r2SCAN gives a (001) slab of monoclinic AgZn2GaSe4 [Pm, No. 6] (ZnSe termination above ZnSe and GaSe) a vacuum work function of 3.94 eV.

r2SCAN gives the (010) surface of V5Si [Cmmm] (ending in VSi over V) a vacuum work function of 3.96 eV.

r2SCAN gives a (111) slab of cubic Sr21In8Pb7 [Fm-3m, No. 225] (Sr termination above In) a vacuum work function of 2.95 eV.

r²SCAN+rVV10 predicts that the (001) surface of Ba10Bi4O3 [I4/mmm] (ending in BaBi over Ba2O) has a vacuum work function of 2.31 eV.

r2SCAN gives a (10-10) slab of trigonal Fe7Al2 [P-3m1, No. 164] (Fe2Al termination above Fe2Al) a vacuum work function of 4.10 eV.

r²SCAN+rVV10 predicts that the (111) surface of rock-salt LaSe [Fm-3m] (ending in Se over La) has a vacuum work function of 5.30 eV.

r2SCAN gives a (101) slab of tetragonal NbPd6Au [P4/mmm, No. 123] (2 Pd termination above NbPd) a vacuum work function of 4.39 eV.

r2SCAN predicts that a (001) slab of triclinic GeV2O6 [P-1, No. 2] (O termination above V) has a vacuum work function of 5.95 eV.

r2SCAN gives a (001) slab of orthorhombic MgPd2PtO6 [Cmmm, No. 65] (MgPtO4 termination above Pd2O2) a vacuum work function of 5.95 eV.

r2SCAN gives a (0001) slab of hexagonal Ni2Ga [P63/mmc, No. 194] (NiGa termination above Ni) a vacuum work function of 4.68 eV.

r2SCAN predicts that a (001) slab of monoclinic Y2Ti3Si4 [P21/c, No. 14] (Y termination above 2 Si) has a vacuum work function of 3.59 eV.

r2SCAN predicts that a (100) slab of orthorhombic MoPt3Si4 [Pnma, No. 62] (0.5 Pt (out of MoPt3) termination above 0.5 Si (out of 2 Si), 1.5 Si (out of 2 Si), MoPt2.5 (out of MoPt3) and 2 Si) has a vacuum work function of 4.93 eV.

r2SCAN predicts that a (101) slab of B11 TiAu [P4/nmm, No. 129] (Ti termination above Au) has a vacuum work function of 3.60 eV.

r2SCAN predicts that a (001) slab of orthorhombic V3GeN [Cmcm, No. 63] (VGe termination above V) has a vacuum work function of 4.20 eV.

r2SCAN gives a (110) slab of tetragonal DyZn12 [I4/mmm, No. 139] (a half-occupied layer of Zn termination above 2 Zn and DyZn2) a vacuum work function of 4.28 eV.

r²SCAN+rVV10 predicts that the (0001) surface of CaAs [P-62m] (ending in As over 3 Ca) has a vacuum work function of 3.19 eV.